First-principles data

1. Y2CuZn in P4/mmm: r2SCAN wavelength at the reflectance minimum 420 nm, reflectance at the dip 38 %
2. Nb-Ni-Zn compound NbNi6Zn in No. 123: r2SCAN electric field gradient (EFG) V_zz at niobium nuclei 1.31 ×10²¹ V/m², electric field gradient asymmetry η at the niobium nucleus 0.00, magnitude of the Nb quadrupole coupling constant 10.2 MHz, highest nuclear quadrupole resonance frequency of niobium 1.69 MHz, electric field gradient (EFG) V_zz at zinc nuclei 0.44 ×10²¹ V/m², electric field gradient asymmetry η at the zinc nucleus 0.00
3. calcium silver copper fluoride CaAgCu2F8 in No. 82: r2SCAN net magnetization 0.076 T
4. Y6SeO12 in No. 148: r2SCAN ⟨V_Bader⟩(Y) 12.4 Å3, ⟨V_Bader⟩(Se) 6.8 Å3, ⟨V_Bader⟩(O) 14.1 Å3
5. barium manganese platinum oxide Ba2MnPtO6 in No. 164: r2SCAN+U Ba 5p orbital occupancy per atom 5.9, barycentre of the filled part of the Ba 5p band referenced to the valence band edge E_v -11.37 eV, Mn 3d orbital occupancy per atom 4.8, barycentre of the filled part of the Mn 3d band referenced to the valence band edge E_v -3.92 eV, Pt 5d orbital occupancy per atom 7.6, barycentre of the filled part of the Pt 5d band referenced to the valence band edge E_v -3.72 eV
6. potassium ruthenium phosphide KRuP in No. 129: r2SCAN+rVV10 K 3p orbital occupancy per atom 6.0, K 3p-band center vs. E_F (occupied states) -15.35 eV, Ru 4d orbital occupancy per atom 7.5, Ru 4d-band center vs. E_F (occupied states) -2.78 eV, P 3p orbital occupancy per atom 3.6, P 3p-band center vs. E_F (occupied states) -4.13 eV
7. Pb2GeF8 in C2/m: r2SCAN E_form -2.64 eV atom⁻¹
8. CaNi3(CO3)4 in R32: r2SCAN+U effective mass of conduction electrons within the a–b plane 5.6 m₀, electron mass parallel to the c-axis 13 m₀
9. Hf-Os-Al compound Hf6Os7Al16 in No. 225: r2SCAN wavelength at the reflectance minimum 520 nm, reflectance at the dip 47 %
10. YS2Br2 in No. 2: r2SCAN+rVV10 calculated lowest direct bandgap 1.76 eV
11. HfZr3W8 in R3m: r2SCAN lightness in the CIE L*a*b* color space 81, CIELAB red-green coordinate a* -1, b* coordinate in CIELAB colour space -1, CIELAB chroma C* 1
12. yttrium zirconium indium oxide Y2ZrInO in No. 123: r2SCAN E_form -1.44 eV atom⁻¹
13. molybdenum boride Mo3B in No. 63: r2SCAN reflectivity (450 nm) 56 %, reflectivity (550 nm) 58 %, reflectivity (633 nm) 60 %, reflectivity (650 nm) 60 %
14. Ta2RuPt6 in C2/m: r2SCAN lightness in the CIE L*a*b* color space 80, CIELAB red-green coordinate a* 2, b* coordinate in CIELAB colour space 0.00, CIELAB chroma C* 2
15. Ir-Pd-Zn compound Ir2PdZn8 in No. 71: r2SCAN bulk modulus B_0 139 GPa
16. Nb-Mn-Pt compound Nb2Mn3Pt in No. 166: r2SCAN electric field gradient (EFG) V_zz at niobium nuclei -2.43 ×10²¹ V/m², electric field gradient asymmetry η at the niobium nucleus 0.21, magnitude of the Nb quadrupole coupling constant 18.8 MHz, highest nuclear quadrupole resonance frequency of niobium 3.13 MHz, electric field gradient (EFG) V_zz at manganese nuclei -2.56 ×10²¹ V/m², electric field gradient asymmetry η at the manganese nucleus 0.22